Ba5Sn3 (I4/mcm, No. 140) was studied in r2SCAN, where its theoretical density equals 4.90 g/cm³, its E_hull (compound itself excluded from the hull) equals 16 meV per atom, its cohesive energy equals 3.27 eV/atom and its total DOS at the Fermi energy equals 0.21 per eV per atom.
α-YSF (P4/nmm) was studied in PBE, where its net magnetic moment μ equals 0.00 μ_B/atom.